First-principles data

crystal; functional; remark; reaction energy for separately adsorbed reactants and products [eV]
CH3C(C)C(CH3)O* dissociation to CH3C(C)C(CH2)O* + H* at the (0001) surface of ruthenium; rev-vdW-DF2; not checked against measurements; -0.25